DFT results

With r2SCAN+rVV10, we obtain for Li₄Pa₃NpTe₈ (#166) an average QTAIM atomic volume of Li of 4.2 Å3, an average QTAIM atomic volume of Pa of 24.4 Å3, an average QTAIM atomic volume of Np of 23.3 Å3 and an average QTAIM atomic volume of Te of 43.4 Å3.
With HSE, we obtain for Zn₂NI (#62) a calculated band gap of 2.93 eV.
Calculations on La3Se2S (P-3m1) with r2SCAN+rVV10 yield a dNN(La–S) of 2.94 angstrom and a dNN(La–Se) of 3.03 angstrom.
Calculations on PuMnRuSi2 (I-4m2) with r²SCAN yield an E_f of -0.70 eV per atom.
With HSE, we obtain for Ba2HIO6 (Cm) a calculated Eg^dir of 4.24 eV, a calculated band gap in the presence of spin-orbit coupling of 4.25 eV and a calculated smallest direct gap including spin–orbit coupling (SOC) of 4.25 eV.
With r²SCAN, we obtain for ErCo3B2 (P6/mmm) a ρλ product along the least favorable axis of 25.4 ×10⁻¹⁶ Ω m² and a spin polarization of the current of 20 %.
Calculations on Ra₂AmOsO₆ (#225) with r²SCAN yield a solar absorptance of an opaque sample of 81 %, a T_vis of a 10 nm film of 87 % and an avg. Im ε_inter for λ from 800 to 2500 nm of 4.3.
With r²SCAN, we obtain for Sc₄Si₂N (#139) a volume dependence of the magnetic moment, ∂ln m/∂ln V of 2.19 and a bulk modulus of 107 GPa.